DFT (PBEsol) run on TiAlC2 in #123 finished: cell volume per atom = 9.8 A^3/atom